Calculated properties

According to r²SCAN, B2 PdZn (space group Pm-3m) (no spin) has a theoretical density of 10.25 g/cm³, an energy of cohesion of 3.37 eV per atom and an electronic density of states at the Fermi level N(EF) of 0.39 per eV per atom.
At the r²SCAN level, Rh6Al5Si2 (space group R-3m) shows a theoretical density of 7.57 g/cm³, an energy above the convex hull of competing phases of 46 meV per atom, an energy of cohesion of 5.59 eV per atom and an electronic density of states at the Fermi level N(EF) of 0.26 per eV per atom.
At the r²SCAN level, Mn5Ge2P (space group Cmcm) shows a theoretical density of 7.00 g/cm³, an energy above the convex hull of competing phases of 61 meV per atom, an energy of cohesion of 3.68 eV per atom and an electronic density of states at the Fermi level N(EF) of 0.42 per eV per atom.
At the r2SCAN+rVV10 level, MgTh2N3I (space group P-3m1) shows a theoretical density of 7.95 g/cm³, an energy above the convex hull of competing phases of 116 meV per atom and an energy of cohesion of 5.97 eV per atom.
At the r²SCAN level, CsZn2InF6 (space group Fm-3m) shows a theoretical density of 5.64 g/cm³, an energy above the convex hull of competing phases of 70 meV per atom and an energy of cohesion of 3.62 eV per atom.
According to r2SCAN+rVV10, LaPtAu (space group Imm2) has a theoretical density of 12.88 g/cm³, an energy of cohesion of 5.68 eV per atom and an electronic density of states at the Fermi level N(EF) of 0.532 per eV per atom.
At the r²SCAN level, Hf2Ni (space group I4/mcm) shows a theoretical density of 12.98 g/cm³, an energy of cohesion of 6.11 eV per atom and an electronic density of states at the Fermi level N(EF) of 0.646 per eV per atom.
At the r2SCAN+rVV10 level, CsCuF3 (space group P4/mbm) shows a theoretical density of 5.35 g/cm³, an energy above the convex hull of competing phases of -11 meV per atom and an energy of cohesion of 3.91 eV per atom.